aniline adsorbed on Pt(111), with a quarter layer of O in fcc hollows (2×2), molecularly adsorbed at 0.94 per nm²; vdW-DF2 (remark: a bond of the surface opens); length of the shortest adsorbate-to-surface C-O bond: 1.42 Å